Simulation summary

When ordered Ta0.5Nb0.5Al3 (C2/m, no. 12) (external pressure of 2 GPa) is calculated with PBEsol, the cell length a is 9.302 Å, the b is 3.808 Å, the unit-cell parameter c is 7.617 Å, the volumetric mass density is 5.879 g/cm³, the mean NN distance is 2.691 Å and the minimum first-shell distance around Al is 2.689 Å.
When Mo2Ta2W (Fmmm, no. 69) (+1.5% isotropic strain within the (001) plane) is calculated with PBEsol, the volume is 16.5 Å³/atom.
When BiCaFZn (P4/nmm, no. 129) is calculated with optB88-vdW, the theoretical lowest direct bandgap is 0.372 eV.
We ran PBE+D3(BJ) on Se5Te (C2, no. 5) and found that its volumetric mass density is 5.657 g/cm³, its mean NN distance is 2.490 Å, its cell length a is 12.67 Å, its b is 4.081 Å, its unit-cell parameter c is 7.134 Å and its β (conventional cell) is 123.7 degrees.
We ran PET-MAD-S 1.6 (machine-learned potential) on InSe (I4/mcm, no. 140) and found that its formation energy from the elements is -0.56 eV/atom. In experiments on InSe (rhombohedral, R3m), the formation enthalpy is -118 kJ/mol (298 K).
When NW (P6_3/mmc, no. 194) (external pressure of 8 GPa) is calculated with r2SCAN (remark: doubtful: it includes the strain energy of another functional's geometry), the H − H(WC-type) is -90.89 meV/atom.
We ran WC on O6Pb2SnTi (P4/mmm, no. 123) (remark: doubtful: it includes the strain energy of another functional's geometry) and found that its formation energy from the elements is -1.88 eV/atom.
We ran PBEsol on BaIPZr (R3m, no. 160) (remark: doubtful) and found that its DOS near E_F (about ±0.2 eV) is 0.378 states/eV per atom.